First-principles data

Q: What does transition-state theory on rev-vdW-DF2//r2SCAN+rVV10 give for the reaction Ru(EtCp)2 → C14H17Ru* + H* (by C-H scission, and then H2O leaves to the gas; Ru(EtCp)2 = bis(ethylcyclopentadienyl)ruthenium) at a full inhibitor layer of (dimethylamino)trimethylsilane (bound by SiMe3(NMe2) + H* → SiC3H9* + C2H7N; 2.8 per nm²), less one molecule per cell, on Cu2O(100) with bridging OH at an areal density of 5.6/nm², standing in for copper's native oxide (surface cell area 1.43 nm², p = 10 Pa) (remark: not checked against measurements; from a constrained structure, not a true saddle; the highest top is that of the by-product's leaving; the true top may be higher; with estimated vibrations)?
A: The log₁₀ of the net reaction rate per surface site (s⁻¹) at 150 °C, side reactions ignored is -13.5, the log₁₀ of the net reaction rate per surface site (s⁻¹) at 250 °C, side reactions ignored is -11.2 and the log₁₀ of the net reaction rate per surface site (s⁻¹) at 350 °C, side reactions ignored is -9.6.

Task: estimate the r2SCAN result for an In atom (bonded to 5 O; 3.28 Å from the defect) at an O vacancy holding two H (charge 0; as two H on metals; the missing O was bonded to 3 In and 1 Ga; nearest metals Ga at 1.9 Å, In at 2.3 Å, In at 2.4 Å, In at 2.8 Å and In at 3.6 Å) in underdense amorphous InGaZnO4 of density 5.53 g/cm³ (remark: such values missed their lab check, which had only other elements; a learned potential made the glass; includes a lasting rearrangement of the glass).
Answer: C_Q(¹¹⁵In) 171 MHz and ηQ 0.40

Task: estimate the LAK + Boltzmann transport with a constant mean free path result for LuRh (Pm-3m) (r2SCAN structure) (remark: the same calculation in r2SCAN missed its lab check; the mean Hall coefficient's sign depends on the scattering that is assumed).
Answer: initial slope dρ_H/dB of the ordinary Hall resistivity at 295 K (negative if electron-like) 0.567 ×10⁻¹⁰ m³/C

Task: estimate the rev-vdW-DF2 result for CHCOH adsorbed on the Cu(111) surface.
Answer: ΔZPE of adsorption 0.07 eV, Bader charge on the adsorbate (net) -0.62 e, work-function difference between the surface with and without the adsorbate, one adsorbate per 0.9 nm² -0.18 eV and highest harmonic vibrational frequency of the adsorbate 3610 cm⁻¹

Task: estimate the r2SCAN+rVV10 result for tetragonal (P42/nmc) Hf0.5Zr0.5O2 doped with V on 12.5% of the cation sites and charge-compensating vacancies on 3.12% of the cation sites (no applied stress, one SQS realization with cell contents Zr14Hf13V4O64) (remark: this method missed its lab check; the tetragonal cell is distorted, and is tetragonal only on average).
Answer: energy referenced to the polar Pca21 structure -25.9 meV per formula unit

Q: What does ωB97M-V//ωB97X-D3(BJ) give for ligand exchange between TaCl5 and SiH3N(CH3)2 to give Ta(N(CH3)2)Cl4 and SiH3Cl in the gas phase?
A: The Eckart tunnelling factor κ at 100 °C for the highest TS is 1, the Eckart tunnelling factor κ at 200 °C for the highest TS is 1, the Eckart tunnelling factor κ at 300 °C for the highest TS is 1 and the Eckart tunnelling factor κ at 400 °C for the highest TS is 1.

Task: estimate the r2SCAN result for lanthanum interstitial in amorphous La2O3 (charge q = +3, average of all cells) (remark: not checked against measurements; a learned potential made the glass; a saddle is unconfirmed; may be too low, as a lower state was found; a lower path may be missing).
Answer: diffusion barrier for 10 Å of travel starting at the global-minimum site 5.69 eV

Task: estimate the HSE06 result for the hafnium osmium silicide HfOsSi (Ima2) (relaxed using the r2SCAN functional, c the shortest axis and b the longest).
Answer: ballistic conductance per unit area across the (001) plane 0.142 ×10¹⁵ S/m², ballistic conductance per unit area across the (100) plane 0.297 ×10¹⁵ S/m², ballistic conductance per unit area across the (010) plane 0.109 ×10¹⁵ S/m², ballistic conductance per unit area across the (110) plane 0.268 ×10¹⁵ S/m², ballistic conductance per unit area across the (101) plane 0.231 ×10¹⁵ S/m² and ballistic conductance per unit area across the (011) plane 0.144 ×10¹⁵ S/m²

Task: estimate the PBEsol on r2SCAN geometries result for substitutional Ta on the Cu site in amorphous Cu50Ta50 (arithmetic mean over sites) (remark: not checked against measurements; a learned potential made the glass; only 2 sites gave a value).
Answer: ΔE_sub, reference: bulk Ta, bulk Cu 0.65 eV

Q: What does transition-state theory on r2SCAN+rVV10 give for MoCl5 adsorbed on a full inhibitor layer of (dimethylamino)trimethylsilane (bound by SiMe3(NMe2) + H* → SiC3H9* + C2H7N; 2.8 per nm²) on amorphous SiO2 film surface with an areal OH density of 4.1/nm² (1.45 nm² supercell) (remark: not checked against measurements; one patch of a glass that a learned potential made; the slab has a lower form; with estimated vibrations)?
A: The log10 of the molecular desorption rate constant in s⁻¹ at 250 °C is 12.5.

Task: estimate the r2SCAN on r2SCAN+rVV10 geometries result for a C atom (bonded to H, N and C, and to Ru of the surface; one of 2 alike) of intact adsorbed pyridine on Ru(0001) (clean surface) (surface coverage 0.99 nm⁻²).
Answer: ground-state Bader charge of C 0.33 e, QTAIM charge of C in the presence of the core hole, including the hole's charge -0.80 e and increase in the adsorbate's Bader electron population with the core hole (an overestimate of the charge transfer) 0.86

Q: What does HSE06 give for Bi on Al's site in alpha-Al2O3 (R-3c)?
A: The highest stable defect charge state is 2 e and the lower end of the stable charge-state range is -2 e.

Q: What does r2SCAN+rVV10//rev-vdW-DF2 give for the reaction N2H4* → NH2NH* + H* on Ir(111) precovered with 1.9 (MeCp) per nm² (1.61 nm² cell) (remark: the same calculation in rev-vdW-DF2 missed its lab check on clean surfaces' barriers; the clean surface's cell may differ in width)?
A: The ΔETS relative to the clean surface (gas-phase reference for both) is 0.56 eV.

Task: estimate the LAK on r2SCAN geometries result for an O atom (bonded to 1 In, 1 Ga and 2 Zn; 3.83 Å from the defect) at interstitial H (charge -1; as H on metal; nearest metals In at 1.8 Å, Zn at 1.9 Å, Ga at 2.7 Å, In at 2.9 Å and In at 3.3 Å) in amorphous oxide with a metal composition of In:Ga:Zn = 3:1:1 (remark: such values missed their lab check; a learned potential made the glass; usually not the lowest form at this charge; the sign means little, as η is near 1).
Answer: ¹⁷O NMR quadrupolar coupling parameter C_Q -1.62 MHz

Task: estimate the r2SCAN result for the Al_Zr–V_O pair in monoclinic ZrO2 (q = +1, 3-fold coordinated O site, host O–Zr bond lengths 2.05–2.16 Å) (remark: such values missed their lab check).
Answer: initial-state O 1s BE shift vs. pristine bulk (one atom at 3.3 Å from the defect center, lower-valued of 2 distinct environments there) 0.18 eV, initial-state chemical shift of the oxygen 1s binding energy, referenced to the perfect lattice, for the atom with the higher value of 2 distinct kinds lying 3.3 Å from the centre of the defect 0.30 eV, initial-state O 1s BE shift vs. pristine bulk (one atom at 3.6 Å from the defect center, lower-valued of 2 distinct environments there) 0.12 eV, initial-state chemical shift of the oxygen 1s binding energy, referenced to the perfect lattice, for the atom with the higher value of 2 distinct kinds lying 3.6 Å from the centre of the defect 0.30 eV, O 1s binding energy shift relative to defect-free bulk in the initial-state approximation (single atom 3.7 Å from the defect centre) 0.42 eV and O 1s binding energy shift relative to defect-free bulk in the initial-state approximation (single atom 3.8 Å from the defect centre) 0.23 eV

Q: What does PBEsol (partly with r2SCAN force constants) + T-matrix and Boltzmann transport give for the point defect Ge_Be in wurtzite BeO (direction-averaged, q = +2, n_def = 1e20 cm⁻³, carrier-phonon scattering not included) (remark: the same calculation in r2SCAN missed its lab check on dopants that give free carriers)?
A: The lattice thermal conductivity at 300 K with defect scattering from the mass difference only is 191 W/m·K.

Task: estimate the LAK on r2SCAN geometries result for an O atom (bonded to 2 In and 1 Ga at 1.82 to 2.18 Å) in amorphous oxide with a metal composition of In:Ga:Zn = 3:1:2 (defect-free, melt-quenched sample 5) (remark: such values missed their lab check; a learned potential made the glass).
Answer: ¹⁷O NMR quadrupolar coupling parameter C_Q 4.78 MHz

Task: estimate the harmonic transition-state theory on optB88-vdW//rev-vdW-DF2 result for CC(C)NH2(ads) → CCNH2(ads) + C(ads) on Co(0001) (remark: the same calculation in rev-vdW-DF2 missed its lab check on barriers).
Answer: log10(kf/s⁻¹) at 200 °C 1.8, log10(kf/s⁻¹) at 300 °C 3.9, log10(kf/s⁻¹) at 400 °C 5.3 and log10 of the reverse reaction rate per site in s⁻¹ at unit coverages and 300 °C 5.8

Q: What does PBE0-D3(BJ) give for the gas-phase reaction [GaMe2F]2 → 2 GaMe2F?
A: The dissociation enthalpy at 298 K is 152.1 kJ/mol and the reaction entropy at a temperature of 298 K and a pressure of 1 bar is 193 J/(mol K).

Task: estimate the B3LYP-D4/C-PCM result for the first transition state in the aqueous oxidation of the Si-H bond of Si(GeH3)(SiH3)(OH)-H (a cluster model of SiGe) by H2O2 (3 further explicit waters, etchant at 1 mol/L, multistep oxidation; at this point: Si-O forms and H transfer).
Answer: internuclear distance of the scissile Si–H bond to the leaving group 1.541 Å, absolute value of the imaginary frequency 421 cm⁻¹, interatomic distance r(Si-O) for the developing bond 1.995 Å and angle between the forming bond and the leaving-group bond 175 degrees

Q: What does r2SCAN+rVV10 give for one N atom on unsupported pristine monolayer WS2 in the 1H phase (remark: r2SCAN+rVV10 missed the one such barrier measured; bonds of the sheet break open)?
A: The relative energy ΔE at the permeation TS (vs. free atom) is 0.52 eV and the energy relative to ½ N2 (at the transition state for passing through) is 5.29 eV.

Q: What does LDA give for polar orthorhombic (Pca21) ZrO2 with Ba on 3.12% of the cation sites and compensating vacancies on 1.56% of the O sites ((001) film at +1% biaxial strain, one quasi-random Zr31BaO63 cell) (remark: not checked against measurements)?
A: The a is 5.284 Å, the b-axis lattice constant is 5.067 Å and the lattice parameter c is 5.022 Å.

Task: estimate the RPBE//rev-vdW-DF2 result for the reaction MoO2Cl2(g) + 4 BH3(g) → Mo(s) + 2 BH2Cl(g) + 2 BH2OH(g) + H2(g) (remark: this method missed its lab check, putting depositions too far uphill).
Answer: ΔE_elec of reaction -3.63 eV, ΔG at 200 °C with each gas at 1 bar -3.38 eV, ΔG at 300 °C with each gas at 1 bar -3.37 eV and ΔG at 400 °C with each gas at 1 bar -3.36 eV

Q: What does ωB97X-D3(BJ) give for the gas-phase IrF6···Al(CH3)3 adduct formed prior to ligand exchange to Ir(CH3)F5 and Al(CH3)2F (quartet state)?
A: The length of the Ir–F bond that is cleaved in the reaction is 2.04 Å, the Mayer bond index of the Ir-F bond that the reaction cleaves is 0.34, the length of the Al–C bond that is cleaved in the reaction is 2.33 Å, the Mayer bond index of the Al-C bond that the reaction cleaves is 0.50, the separation of the iridium and carbon atoms between which the reaction forms a bond is 4.01 Å and the bond order (Mayer) of the Ir–C bond formed on going from reactants to products is 0.00.

Q: What does r2SCAN+rVV10 with HSE06 band edges give for the point defect Si_S in wurtzite CdS (remark: an unsure finite-size correction)?
A: The trap level Et − Ev (2+/4+) is 0.64 eV and the trap depth Ec − Et (2+/4+) is 1.59 eV.

Q: What does r2SCAN+rVV10 give for GaN (wurtzite), Lu content 16.7% of cation sites ((0001) film, biaxial strain ε = -1%, one Ga40Lu8N48 quasirandom cell, lowest-lying unconstrained +P to −P path found, 48 f.u.)?
A: The volume per cation at the transition state is 24.34 Å3, the transition-state c/a ratio is 1.664 and the calculated energy gap (at the transition state) is 2.15 eV.

Task: estimate the PBEsol on r2SCAN geometries result for vacancy-assisted cobalt migration in vanadium nitride V2N (P-31m) (substitutional on the V site, paired with a V vacancy, chemical potentials limited by the elemental phases or spontaneous vacancy formation, competing compounds neglected) (remark: the same calculation in r2SCAN missed its lab check; a lower path may be missing; diffusion in real samples may be far faster).
Answer: Q with thermal equilibrium vacancies (V-rich limit) 5.26 eV and Q with thermal equilibrium vacancies (N-rich limit) 3.58 eV

Task: estimate the RPBE//r2SCAN+rVV10 result for the reaction Mg(C5H5)2(g) + H* → MgC5H5* + C5H6(g) (exchange with a surface group; the molecule's C atom bonds to the surface group's H atom, and the rest of the molecule stays on the surface) at a surface Al atom on H-covered AlN(0001) (H on three top atoms in four, 1.00 nm² cell) (remark: not checked against measurements).
Answer: E_ads of the unreacted molecule (negative = bound) -0.19 eV

Q: What does HISS give for interstitial O near the orthorhombic HfO2(100)/amorphous SiO2 interface (1.3 Å into the amorphous SiO2 from interface 1, bonded to 1 O + 1 Si at charge 0, bonded to 1 Hf + 1 Si at charge -2) (remark: one site in one model; shallow levels aren't counted)?
A: The lowest-formation-energy charge state at the VBM of orthorhombic HfO2 is 0.00 e and the preferred charge state with EF at the bottom of the conduction band of orthorhombic HfO2 is -2 e.

Q: What does RPBE ΔSCF on r2SCAN+rVV10 geometries give for a C atom (in C3H10NSi; bonded to 3 H and Si, and to Ta of the surface) of reacted SiMe3(NHSiMe3) (split into C3H10NSi (on Ta) and C3H9Si (on Ta)) on uncovered, distorted (100) face of TaN in its cubic phase (surface coverage 0.65 nm⁻²) (remark: its lab check passed, but had no case like this; the thin slab distorts; the surface is metastable, as it has a lower form; the slab is probably too thin, so it may be 0.4 eV off; other products may be lower)?
A: The C 1s core-level binding energy (CLBE, Fermi-level reference, aligned to one measured peak) is 284.85 eV.

Task: estimate the B2GP-PLYP-D3(BJ)//ωB97X-D3(BJ) result for the gas-phase dissociative electron attachment e⁻ + WCp2H2 → WCp2H⁻ + H (remark: not checked against measurements).
Answer: thermodynamic threshold energy at 0 K 2.38 eV

Task: estimate the rev-vdW-DF2 result for one adsorbed Ir atom on the bare (100) surface of MgO (without surface reaction) (remark: the same calculation in r2SCAN+rVV10 missed its lab check).
Answer: E_bind vs. free atom (> 0 if bound) 2.18 eV